Simulation summary

Fd-3m Si(111) on a P-6m2 InSe(0001) substrate, fit 2; r2SCAN+rVV10 with HSE06 band edges; valence offset (film less substrate): -0.460 eV; conduction offset (film less substrate): -0.445 eV
Pa-3 PtAs2(110) on P63/mmc WSe2(0001), fit 2; r2SCAN+rVV10; work of separation: 0.324 J/m²; shortest distance across: 3.07 Å; interface dipole: 0.116 eV